Computed values

We ran MACE-MPA-0 (machine-learned potential) on NbTi3C4 in Pmmm and found that its bulk modulus is 283 GPa. We ran SevenNet-l3i5+D3(BJ) (machine-learned potential) on Ca2CdI6 in C2/m and found that its bulk modulus is 14 GPa. When BeAgVO4 in I-4 is calculated with PBEsol, the bulk modulus is 79 GPa. When MgCuP in P6_3mc is calculated with PBEsol, the bulk modulus is 97 GPa. We ran MACE-MPA-0 (machine-learned potential) on Li2TlInI4 in P2/m and found that its bulk modulus is 16 GPa. When Nb2Zr2C3 in R3m is calculated with PET-OMAD-S (machine-learned potential), the bulk modulus is 186 GPa. When Sc4As3Sb in Cmmm is calculated with PET-OMAD-S (machine-learned potential), the bulk modulus is 81 GPa. We ran MACE-MPA-0 (machine-learned potential) on Ca3Cu2Ga in P4/mmm and found that its bulk modulus is 38 GPa. We ran r²SCAN+D3(BJ) on SnSiGe2S4Se4 in C2/m and found that its bulk modulus is 39 GPa. When Na2PbI4 in Cmmm is calculated with PBEsol, the bulk modulus is 11 GPa. When NiAlAs in F-43m is calculated with PBEsol, the bulk modulus is 128 GPa. When Cs3BS3 in P6_3/m is calculated with MACE-MPA-0 (machine-learned potential), the bulk modulus is 5 GPa.